According to r2SCAN on HSE06 geometries, a complex of a Fe-for-Ga substitution and a N-site vacancy in wurtzite gallium mononitride [P6_3mc] (charge +3, spin 5/2, about C3v symmetry, nucleus: Ga with 4 N at 1.93 to 1.97 Å, 3.29 Å from the atom with the most spin, mean of 6 alike) (remark: the sign means little, as η is near 1) has a nuclear quadrupole coupling constant (NQCC) of gallium-69 of 8.91 MHz.